First-principles data

Nb<sub>3</sub>TiC<sub>2</sub>P<sub>2</sub> (P3m1), (11-20) face, 8.1 Å thick layer / MACE-MPA-0 (machine-learned potential) / specific surface energy: 2.15 J m⁻²
LiBaGaP2 (C2/m), (100) surface, 16.2 Å film / DFT-HSE06 / specific surface energy: 0.91 J m⁻²
silver orthosilicate (Ag<sub>4</sub>SiO<sub>4</sub>) (P4<sub>2</sub>/n), (001) face, 9.3 Å thick layer / DFT-HSE06 / specific surface energy: 0.66 J m⁻²
Pd<sub>4</sub>Nb (I4/m), (100) face, 12.5 Å thick layer / DFT-r2SCAN / specific surface energy: 2.10 J m⁻²